Formula, Symmetry, Theory, Mean distance from the Fe site to its 6 nearest neighbours [Å]
FeV2S6, "C2/m, no. 12", rVV10, 2.324
CaFeS2O8, "C2/m, no. 12", DFT-HSE06, 2.147